1. F on O's site in a stack of monoclinic HfO2(001) between TiN(111) electrodes, 2.2 Å from the electrode's outer plane at interface 1, at a site bonded to 2 Hf + 1 Ti, 6.3×10¹³ per cm²: r²SCAN (remark: one site in one model; not checked against measurements) defect formation energy for electrons exchanged with the electrode Fermi level, with respect to F2 and O2 molecules 0.73 eV